First-principles data

We ran DFT (PBEsol) on GaAlS₂Se (Cm) (-1.2% uniaxial strain along [010]) and found that its strain energy Es is 1.018 meV per atom and its tension-positive uniaxial stress is -1.145 GPa.